* a-SiO2 with 4.1 surface OH sites per nm², band of the umbrella of CH3 bonded to N (2 modes per cell) at the reacting site before the step (O)2Hf(NEtMe)2* + H2O → (O)2Hf(NEtMe)(OH)* + HNEtMe (earlier: Hf(NEtMe)4 binds at O-H and loses NEtMe as HNEtMe, then the grafted group loses NEtMe as HNEtMe to another O-H), cell area 1.5 nm²: PBEsol (remark: not checked against measurements; one small patch, and a learned potential made the glass) IR band intensity per simulation cell (electric field along the surface normal) 0.6 km/mol